PBEsol+SOC run on tetragonal GdCuGa3 [I4mm] finished: density of electronic states g(E) within roughly 0.2 eV on either side of the Fermi level = 0.326 states/eV per atom, largest on-site spin moment = 6.748 μ_B, maximum on-site orbital magnetic moment (absolute value) = 0.075 μ_B
HSE run on monoclinic Cu2CdGeS3Te [Cm], As dopant on a S site (AsS) (site 1 of 2), 1/12 substitution finished: calculated max. energy gap near EF = 0.707 eV, calculated HOMO-LUMO gap = 0.000 eV
HSE run on BaB2VO6 [R-3], Hg substituting for B, 1 in 8 finished: calculated HOMO-LUMO gap = 0.000 eV, cell spin magnetic moment = 3 μ_B, largest on-site spin moment = 1.004 μ_B
GGA-PBEsol run on cubic PdAl [P213], vanadium dopant on a Pd site, V doping level: 3.12% (remark: doubtful) finished: density of electronic states g(E) within roughly 0.4 eV on either side of the Fermi level = 0.264 states/eV per atom